With DFT-r2SCAN, we obtain for GeSn$_{4}$C (Cm, #8) a volume of 25.7 Å³/atom.
Calculations on Cu$_{2}$CoSiSe$_{2}$Te$_{2}$ (C2, #5) with PET-OMat-S (machine-learned potential) (remark: not the ground state) yield a volume of 23.7 Å³/atom.
With DFT-r2SCAN, we obtain for ZrTiAg$_{2}$Si$_{4}$ (P4mm, #99) a volume of 16.1 Å³/atom.
With TM, we obtain for Zr$_{3}$Rh (Pm$\bar{3}$n, #223) a volume of 19.7 Å³/atom.
With PET-OMat-S (machine-learned potential), we obtain for CsCl-type cobalt monoaluminide a volume of 11.6 Å³/atom.
With DFT-PBEsol, we obtain for AlInN$_{2}$ (P$\bar{4}$m2, #115) a volume of 12.8 Å³/atom.
With PBEsol+D3(BJ), we obtain for Hg$_{3}$SbI$_{3}$ (Pm, #6) a volume of 33.9 Å³/atom.
Calculations on SrCa$_{2}$In$_{2}$As$_{4}$ (C2/m, #12) with PET-OMat-S (machine-learned potential) yield a volume of 29.8 Å³/atom.
Calculations on SnSiGe$_{2}$ (Pmm2, #25) (at 4.5 GPa) with PET-OMat-S (machine-learned potential) yield a volume of 24.1 Å³/atom.
With DFT-r2SCAN, we obtain for Sc$_{3}$Al (I4/mmm, #139) a volume of 21.8 Å³/atom.
With DFT-r2SCAN, we obtain for CaMgTl$_{2}$BrCl$_{5}$ (P1, #1) (at 2 GPa) a volume of 26.1 Å³/atom.
With DFT-PBEsol, we obtain for CsNa$_{2}$LaCl$_{6}$ (R3, #146) a volume of 30.3 Å³/atom.